First-principles data

rev-vdW-DF2 run on the reaction CH3OH* → CH2OH* + H* on Ni/Si-terminated NiSi(010) (axes b < a < c) finished: C-H separation at the saddle point for the dissociating bond = 1.56 Å, modulus of the imaginary harmonic frequency of the transition structure on a rigid slab = 922 1/cm, q_Bader(ads) at the TS = -0.33 e, zero-point energy contribution to the forward activation barrier = -0.14 eV
a collision-limit estimate on CCSD(T)//PBE0-D3(BJ) with Lindemann falloff run on gas-phase reaction dmbd → CH3C(CH2)CCH2 + CH3, dmbd: 2,3-dimethylbutadiene (remark: not checked against measurements) finished: log10 of an upper bound on the rate constant in s⁻¹ at 300 °C, in 100 Pa of N2 = -15.0